[r2SCAN meta-GGA] intermetallic Li2CeAgBi2 in P-3m1: electron effective mass = 0.47 electron masses